First-principles data

Cd4 Hg1 S4 Se1 [#160]
functional: WC
E_f: -0.60 eV/atom

Y₂S₃ (yttrium sulfide) [#12]
functional: HSE
ρ: 3.518 g/cm3
nearest-neighbor distance averaged over all atoms: 2.708 Å
a: 6.855 Å
unit cell dimension b: 11.84 Å
lattice constant c: 6.759 Å
conventional unit-cell parameter β: 109.5 deg
observed: Y2S3 (δ, P21/m): density = 3.87 g/cm³

Cs1 H3 Si1 [#11]
functional: PET-OMAD-S (machine-learned potential)
B0: 10 GPa

Bi2 O7 Te2 [#12], +2% [100] uniaxial strain
functional: r²SCAN
a: 8.325 Å
unit cell dimension b: 7.820 Å
lattice constant c: 5.769 Å
ρ: 7.026 g/cm3
nearest-neighbor distance averaged over all atoms: 2.012 Å
minimum distance from Te to its nearest neighbors: 1.895 Å

Br3 Hg1 Li1 [#12]
functional: rVV10
computed energy gap: 1.48 eV

Ag2 Hg1 S2 Se1 Sn1 Te1 [#8]
functional: optPBE-vdW
E_f: -0.21 eV/atom

NaBO₂ (sodium metaborate) [#9]
functional: LDA
remark: doubtful: it includes the strain energy of another functional's geometry
E_f: -2.46 eV/atom
observed: NaBO2 (R-3c): formation enthalpy = -234 kcal/mol (polycrystal, 298 K, solution calorimetry)

La1 Rb1 S1 Se1 [#160]
functional: PBEsol+D3(BJ)
computed direct band gap: 2.418 eV

Au1 Ti3 [#123]
functional: r²SCAN
remark: without LO-TO splitting
maximum zone-center phonon frequency (no LO-TO splitting): 273 cm-1

Ga3 Ni2 Sr1 [#191]
functional: MS0
E_f: -0.40 eV/atom

Na2 O4 Rb1 Sb1 [#121], +2% isotropic strain within the (001) plane
functional: r²SCAN
lowest zone-center optical phonon frequency (negative if imaginary): 101.4 cm-1
average high-frequency dielectric constant: 2.697
directionally averaged long-wavelength refractive index: 1.642
birefringence (ne − no): 0.016

Al1 As4 Ga2 In1 [#25], +0.8% isotropic strain within the (100) plane
functional: GGA-PBEsol
V/N: 24.3 Å^3/atom